At the PBEsol level, monoclinic NaLiCs$_{2}$S$_{2}$ [No. 12] shows a mean distance from the Cs site to its first shell of neighbours of 3.391 Å.